First-principles data

## BaCo$_3$Mn$_4$O$_{12}$ (#204)
PBE+U results
lattice constant a: 7.520 Å

## La$_2$FeAlO$_6$ (#148), -3% biaxial strain parallel to (0001)
DFT (PBEsol) results
lattice constant a: 5.202 Å
lattice constant c: 13.30 Å
density: 7.297 g/cm³
mean distance to the nearest neighbour: 1.986 Å
shortest distance from La to its first shell of neighbours: 2.490 Å
longest distance from La to its first shell of neighbours: 2.712 Å

## NiCu (#187), -1% biaxial strain parallel to (0001)
DFT (PBEsol) results
remark: doubtful
lattice constant a: 2.450 Å
lattice constant c: 20.64 Å
density: 9.462 g/cm³
mean distance to the nearest neighbour: 2.450 Å
shortest distance from Cu to its first shell of neighbours: 2.450 Å
longest distance from Cu to its first shell of neighbours: 2.545 Å

## Cu2CdSn (P-6m2)
DFT (PBE) results
lattice constant a: 4.202 Å
lattice constant c: 5.003 Å
density: 7.775 g/cm³
mean distance to the nearest neighbour: 2.612 Å
shortest distance from Sn to its first shell of neighbours: 2.728 Å
longest distance from Sn to its first shell of neighbours: 2.728 Å

## Sr$_2$CaF$_6$ (#71), +3.6% biaxial strain parallel to (001)
DFT (PBEsol) results
lattice constant a: 4.142 Å
lattice constant b: 5.861 Å
lattice constant c: 11.61 Å
density: 3.882 g/cm³
mean distance to the nearest neighbour: 2.412 Å
shortest distance from F to its first shell of neighbours: 2.364 Å

## CdZrTa$_2$O$_8$ (#8)
DFT (PBE) results
lattice constant a: 15.82 Å
lattice constant b: 3.776 Å
lattice constant c: 5.411 Å
density: 7.127 g/cm³
mean distance to the nearest neighbour: 1.975 Å
β of the conventional cell: 91.45 °

## InAlNSb (#160), under uniaxial strain of -2.25% in the [1$\bar{1}$00] direction
DFT (PBE) results
lattice constant a: 3.885 Å
lattice constant c: 19.97 Å
density: 5.206 g/cm³
mean distance to the nearest neighbour: 2.165 Å
shortest distance from N to its first shell of neighbours: 1.866 Å
longest distance from N to its first shell of neighbours: 1.866 Å

## WTeMo$_2$O$_{12}$ (#107)
DFT (PBE) results
lattice constant a: 7.606 Å
lattice constant c: 7.769 Å
density: 5.137 g/cm³
mean distance to the nearest neighbour: 1.864 Å

## Sn$_3$GeO$_4$ (#8)
rev-vdW-DF2 results
lattice constant a: 5.375 Å
lattice constant b: 5.369 Å
lattice constant c: 9.460 Å
density: 5.995 g/cm³
mean distance to the nearest neighbour: 2.147 Å
β of the conventional cell: 90.14 °

## WMoO6, sheet
DFT (PBE) results
lattice constant a: 3.711 Å
lattice constant b: 3.855 Å
mean distance to the nearest neighbour: 1.779 Å
height between the outermost atoms: 6.438 Å

## Co$_3$Ni$_{20}$P$_6$ (#225)
DFT (PBE) results
lattice constant a: 10.97 Å

## Sn$_2$GeC (#115), +2% biaxial strain parallel to (001)
DFT (r2SCAN) results
lattice constant a: 4.012 Å
lattice constant c: 5.567 Å
density: 5.969 g/cm³
mean distance to the nearest neighbour: 2.384 Å
shortest distance from C to its first shell of neighbours: 2.320 Å
longest distance from C to its first shell of neighbours: 2.320 Å